Computed values

clean GaN(10-10) surface, etch step CH3F(g) → CH3 (on 1 N) + F (on 1 Ga) (CH3F breaking its C-F bond), lateral cell size: 0.99 nm²; transition-state theory on HSE06-D3(BJ)//r2SCAN+rVV10 (remark: not checked against measurements); log10(r/s⁻¹) for barrier crossing per vacant site from the gas at 1 Torr and 25 °C: -12.5; log10(r/s⁻¹) for barrier crossing per vacant site from the gas at 1 Torr and 250 °C: -6.0; log10(r/s⁻¹) for barrier crossing per vacant site from the gas at 1 Torr and 600 °C: -2.3; log₁₀ of the surface reaction rate constant k (s⁻¹) from the adsorbed state at 25 °C: -11.3; log₁₀ of the surface reaction rate constant k (s⁻¹) from the adsorbed state at 250 °C: -1.1; log₁₀ of the surface reaction rate constant k (s⁻¹) from the adsorbed state at 600 °C: 4.4
isolated neutral Ti–Hf atom pair, lowest state found, impact parameter b = 0, vs. Ecm; scalar-relativistic LDA (remark: not checked against measurements); closest-approach distance at 300 eV: 0.831 Å; closest-approach distance at 1000 eV: 0.613 Å; closest-approach distance at 3000 eV: 0.4401 Å
the gas-phase silylation NbCl5 + SiH4 → Nb(SiH3)Cl4 + HCl; ωB97X-D3(BJ); entropy change of the reaction at 298 K and 1 bar: 22.0 J/(mol K); ΔZPVE from reactants to products: -1.6 kJ/mol
Ta(CH3O)2(NH)* → Ta(CH3O)(NH)* + CH3O* on the N-terminated ε-TaN(10-11) surface; r2SCAN+rVV10//rev-vdW-DF2 (remark: this method puts whole depositions too far uphill); reaction energy with each species adsorbed separately: 0.17 eV
amorphous In-Ga oxide (In:Ga = 1:5), Ga atom (bonded to 6 O; 3.68 Å from the defect) at interstitial H (charge -1; as H on metal; nearest metals Ga at 1.5 Å, Ga at 2.5 Å, In at 2.5 Å, Ga at 3.0 Å and Ga at 3.2 Å); r2SCAN meta-GGA (remark: not checked against measurements; a learned potential made the glass; usually not the lowest form at this charge; includes a lasting rearrangement of the glass; without the cell's charged background, about 0.2 eV higher per unit of positive charge; with the core hole its sign may differ); Ga 1s XPS binding energy shift (initial-state approximation) referenced to the mean of all Ga sites in the defect-free film: -0.07 eV; initial-state ΔBE(Ga 1s) vs. the same atom without the defect: 0.00 eV
dissociative ionization of gaseous ScCl3 into ScCl2 + Cl⁺ + 2 e⁻ by electron impact; r2SCAN-D4//ωB97X-D3(BJ) (remark: not checked against measurements); thermodynamic energy threshold E_thr at 0 K: 18.31 eV
single N-for-O substitution in a low-density model of amorphous InGaZnO4 at 5.24 g/cm³, n-type limit (EF at the CBM), chemical potentials set by ½N2 and ½O2, original first shell of the O site: Ga at 1.87 Å, In at 2.11 and 2.15 Å; HSE06 hybrid DFT (remark: a learned potential made the glass; not checked against measurements, and a related check on crystals missed; one site in one model); formation energy in charge state +1: 5.62 eV; formation energy in charge state -1: 3.27 eV
monoclinic hafnium oxide, S_{O} defect, oxygen site having 3 hafnium neighbours, mean distance 2.08 Å, excess of spin-up over spin-down worth 0 μB at charge 0 and 1 μB at charge -1; HSE06 hybrid DFT; trap level Et − Ev (0/-): 5.59 eV; trap depth Ec − Et (0/-): 0.13 eV
β-Si3N4(0001) (6.0 OH/nm², 6.0 NH/nm²) after Cl substitution of 2.0 OH/nm², reaction OH(surface) + HCl(g) → Cl(surface) + H2O(g), in-plane supercell area: 1.50 nm2; r2SCAN+rVV10 (remark: not checked against measurements; the starting surface has a lower form); cumulative average reaction energy up to this coverage, starting from zero: 0.26 eV; interval-averaged reaction energy (coverage from 0.7/nm² to the current coverage): 0.23 eV
bare (0001) face of ruthenium, (ethylcyclopentadienyl)(pyrrolyl)ruthenium adsorbed on a full inhibitor layer of acetic acid (bound by AcOH → C2H3O2* + ½ H2; 7.6 per nm²), less one molecule per cell,, 1.57 nm² periodic slab model; optB88-vdW//r2SCAN+rVV10 (remark: not checked against measurements); adsorption energy for molecular (undissociated) adsorption, negative if favorable: -0.78 eV
copper (Cu) (No. 225), W_Cu-O_i pair, 1.90 Å pair in a 108-site cell, 4 host atoms common to both first shells, O–Cu coordination number 5; r2SCAN meta-GGA (remark: not checked against measurements); binding energy (positive for attraction): 0.659 eV
Si-H oxidation in Si(GeH3)(SiH3)2-H (SiGe model cluster) by CH3COOOH(aq), +3 explicit H2O, 1 M etchant, 1-step oxidation; ωB97M-V/SMD//B3LYP-D4 (remark: this method missed its lab check; probably too high, as this functional overestimates saddles with a long O-O bond); electronic energy of the transition state relative to the separated reactants (Si-O forms, H-O forms, Si-H breaks, O-O breaks and 2 H transfers): 95.6 kJ/mol
Al-terminated RuAl(100) with one Al atom in the surface plane replaced by P; rev-vdW-DF2; perpendicular height of phosphorus measured from the outermost atoms of the clean surface: -0.11 Å; shift of P from its lattice site: 0.11 Å; P–Ru NN distance: 2.35 Å; P–Al NN distance: 2.75 Å; QTAIM charge of P: -0.27 e; greatest distance moved by a host atom: 0.07 Å
hexagonal lanthanum oxide, H_{i}–Al_{La}, lowest-energy configuration for each charge state; HSE06 hybrid DFT (remark: not checked against measurements); thermodynamic transition level ε(+1/-1) relative to the valence band maximum at a hydrostatic volumetric strain of -1.5%: 3.599 eV; thermodynamic transition level ε(+1/-1) relative to the valence band maximum at a hydrostatic volumetric strain of +1.5%: 3.598 eV; ε(+1/-1) − E_VBM at -2% biaxial (001) strain: 3.626 eV; ε(+1/-1) − E_VBM at +2% biaxial (001) strain: 3.493 eV; ε(+1/-1) − E_VBM for the lowest-energy orientation under [100] uniaxial stress at -1% strain: 3.576 eV; ε(+1/-1) − E_VBM for the lowest-energy orientation under [100] uniaxial stress at +1% strain: 3.587 eV
thermal ALD of Mo3Si on Si-terminated Mo3Si(110) from MoI4, then Si2H6, doses: 10 Pa for 2 s then 100 Pa for 10 s, with 5 s purges; a mean-field microkinetic model on rev-vdW-DF2 (worse than guessing on published processes) (remark: this model missed its lab check; growth from the precursor alone may be false; some by-products' volatility is assumed; by-products leave only because the model's crowding weakens their binding; unlimited, CVD-like growth from an endless supply of gas, off the film's composition); net number of Mo atoms deposited per unit area per cycle at 400 °C: 6600 atoms/nm²; net number of Si atoms deposited per unit area per cycle at 400 °C: 13000 atoms/nm²
chlorine substituting for oxygen in amorphous indium zinc oxide with In:Zn = 1:1, averaged across sites, EF at the CBM, relative to half the Cl2 and half the O2 energies; DD-PBE0 (remark: a learned potential made the glass; not checked against measurements; the sites that gave a value needn't be typical; some sites trap no further electrons; some of its traps are shallow in r2SCAN, and may ionise in a larger cell); formation energy in charge state -1: 3.03 eV